Simulation summary

crystal; symmetry; system; method; median free path ℓ of the phonons that carry heat [nm]; median vg of heat-carrying phonons [km s⁻¹]; τ_median of heat-conducting phonons [ps]
Th₃Sb₄; I-43d, #220; at 300 K; r²SCAN+rVV10; 33; 1.8; 18
CrBeEr₃S₇; P6₃, #173; at 600 K; DFT-r2SCAN; 15; 2.4; 4.9